Calculated properties

According to r2SCAN+D3(BJ), ZnLiRbO2(100) (I-4m2, tetragonal) (3.5 Å film) has an ionization potential of 4.10 eV. According to DFT (LDA), the (11-20) facet of pilsenite (Bi4Te3) (6.7 Å film) (remark: doubtful: it includes the strain energy of another functional's geometry) has a surface energy of 0.53 J/m². At the rVV10 level, Ga8Te3Se3S2 (Cm, monoclinic) shows a theoretical widest gap near the Fermi level of 0.311 eV and a theoretical gap between filled and empty levels of 0.311 eV. According to DFT-r2SCAN, Bi3LiO4At2 (C2, monoclinic) has a lattice constant a of 5.639 Å, a lattice constant b of 13.77 Å and a lattice constant c of 5.628 Å.